r2SCAN+rVV10 predicts that BaCuInSe3 (Cmcm, orthorhombic) (at 300 K) has a wavenumber below which vibrational modes carry 50% of the heat current of 41 cm-1 and a wavenumber below which vibrational modes carry 90% of the heat current of 103 cm-1.
r²SCAN predicts that NdNaS<sub>2</sub> (R-3m, rhombohedral) (remark: without LO-TO splitting) has an ω<sub>max</sub>(Γ) of 264 cm-1.